Calculated properties

MgWN2 (P63/mmc)
functional: DFT (PBE)
bulk modulus: 258 GPa

K2Li4Te3 (P4/nmm)
functional: r2SCAN meta-GGA
bulk modulus: 23 GPa

IrTc3 (P6_3/mmc)
functional: r2SCAN meta-GGA
bulk modulus: 335 GPa

F3GaIr2MnO5 (Pmn2_1)
functional: r2SCAN meta-GGA
bulk modulus: 174 GPa

B12Fe3Pr2 (Pmm2)
functional: DFT (PBE)
bulk modulus: 202 GPa

Be2Yb (Fd-3m)
functional: r2SCAN meta-GGA
bulk modulus: 69 GPa

EuSiZn (P6_3/mmc)
functional: r2SCAN meta-GGA
bulk modulus: 60 GPa

AgIrMg2 (Fm-3m)
functional: r2SCAN meta-GGA
bulk modulus: 111 GPa

MgZn3O4 (Cm)
functional: r2SCAN meta-GGA
bulk modulus: 143 GPa

CoHMn2O6 (P2_1)
functional: r2SCAN+rVV10
bulk modulus: 230 GPa

GdMg4 (R-3m)
functional: DFT (PBE)
bulk modulus: 36 GPa

NiTeZn (F-43m)
functional: r2SCAN+rVV10
bulk modulus: 105 GPa

MoO7SrW (Aem2)
functional: r2SCAN meta-GGA
bulk modulus: 21 GPa

Co2PbSc2 (P4/mbm), spin polarization neglected
functional: r2SCAN meta-GGA
bulk modulus: 104 GPa

Dy4Ir7Sn6 (Im-3m)
functional: r2SCAN meta-GGA
bulk modulus: 153 GPa

As2BaZn2 (P-3m1)
functional: r2SCAN meta-GGA
bulk modulus: 58 GPa